Computed values

harmonic transition-state theory on rev-vdW-DF2 predicts that the Al(CH₃)₂BrCl* + TiBr₃* → Ti(CH₃)Br₃* + Al(CH₃)BrCl* step on the (110) surface of Al₃Ti with Al termination (remark: this method missed its lab check on barriers; the program warned about an electronic state; the saddle is only one stage's, and another may be higher; DFT didn't follow the whole path) has a log10 of the site-normalized forward rate constant in s⁻¹ at unit coverages, 200 °C of 2.4, a log10 of the site-normalized forward rate constant in s⁻¹ at unit coverages, 300 °C of 4.1 and a log10 of the site-normalized forward rate constant in s⁻¹ at unit coverages, 400 °C of 5.2.
harmonic transition-state theory on r2SCAN+rVV10//rev-vdW-DF2 predicts that the dissociation of Mo(NH)I₃* into MoI₃* and NH* on Mo/N-terminated β-Mo₂N(001) (remark: the same calculation in rev-vdW-DF2 missed its lab check on barriers; the program warned about an electronic state; only an estimate, as no saddle converged) has a log₁₀ of the forward rate constant kf (s⁻¹) at 200 °C of 3.7, a log₁₀ of the forward rate constant kf (s⁻¹) at 300 °C of 5.3 and a log₁₀ of the forward rate constant kf (s⁻¹) at 400 °C of 6.5.
harmonic transition-state theory on RPBE//rev-vdW-DF2 gives the reaction NH* + O* → OH* + N* on Al/Rh-terminated RhAl(110) a log10 of the site-normalized forward rate constant in s⁻¹ at unit coverages, 200 °C of -8.3, a log10 of the site-normalized forward rate constant in s⁻¹ at unit coverages, 300 °C of -4.6, a log10 of the site-normalized forward rate constant in s⁻¹ at unit coverages, 400 °C of -2.0 and a log10(k_rev/s⁻¹) at 300 °C, per site at unit coverages of 4.6.
harmonic transition-state theory on RPBE//rev-vdW-DF2 gives the bond scission of adsorbed CH₂C(O)O that gives CHC(O)O* and H* on molybdenum (321) a log₁₀ of the forward rate constant kf (s⁻¹) at 200 °C of 7.8, a log₁₀ of the forward rate constant kf (s⁻¹) at 300 °C of 8.8, a log₁₀ of the forward rate constant kf (s⁻¹) at 400 °C of 9.5 and a log10(k_rev/s⁻¹) at 300 °C, per site at unit coverages of 4.0.
harmonic transition-state theory on r2SCAN+rVV10//rev-vdW-DF2 gives the bond scission of adsorbed HCO that gives CO* and H* on iridium (211) (remark: the same calculation in rev-vdW-DF2 missed its lab check on barriers; the saddle is mainly another motion than the bond's breaking) a log₁₀ of the forward rate constant kf (s⁻¹) at 200 °C of 8.3, a log₁₀ of the forward rate constant kf (s⁻¹) at 300 °C of 9.3, a log₁₀ of the forward rate constant kf (s⁻¹) at 400 °C of 10.0 and a log10(k_rev/s⁻¹) at 300 °C, per site at unit coverages of -3.5.
harmonic transition-state theory on RPBE//rev-vdW-DF2 predicts that the reaction Ru(dmpd)2* + H* → Ru(dmpd)* + Hdmpd* on Ru(0001) precovered with 5.0 H per nm² (1.59 nm² cell, Hdmpd: 2,4-dimethyl-1,3-pentadiene, dmpd: 2,4-dimethylpentadienyl) (remark: the search may have missed a lower arrangement of the layer; the barrier may be too low, as DFT didn't follow the whole path; DFT didn't follow the whole path; may be too fast, as any rise to the separated fragments isn't counted) has a log10 of the site-normalized forward rate constant in s⁻¹ at unit coverages, 200 °C of -1.6, a log10 of the site-normalized forward rate constant in s⁻¹ at unit coverages, 300 °C of 1.1 and a log10 of the site-normalized forward rate constant in s⁻¹ at unit coverages, 400 °C of 2.9.
harmonic transition-state theory on RPBE//rev-vdW-DF2 gives Al(CH₃)ClI_ads → Al(CH₃)I_ads + Cl_ads on aluminum-terminated theta-phase CuAl₂(001) a log₁₀ of the forward rate constant kf (s⁻¹) at 200 °C of 9.5, a log₁₀ of the forward rate constant kf (s⁻¹) at 300 °C of 10.2, a log₁₀ of the forward rate constant kf (s⁻¹) at 400 °C of 10.6, a log10(k_rev/s⁻¹) at 300 °C, per site at unit coverages of 10.0 and a log10 of the reactive sticking probability at 300 °C of 0.0.
harmonic transition-state theory on optB88-vdW//rev-vdW-DF2 predicts that the reaction hfac* + CH3OH* → Hhfac* + CH3O* on Rh(211) (Hhfac: hexafluoroacetylacetone (enol), hfac: hexafluoroacetylacetonate) (remark: the same calculation in rev-vdW-DF2 missed its lab check on barriers) has a log10 of the site-normalized forward rate constant in s⁻¹ at unit coverages, 200 °C of 10.1, a log10 of the site-normalized forward rate constant in s⁻¹ at unit coverages, 300 °C of 10.4, a log10 of the site-normalized forward rate constant in s⁻¹ at unit coverages, 400 °C of 10.7 and a log10(k_rev/s⁻¹) at 300 °C, per site at unit coverages of 7.9.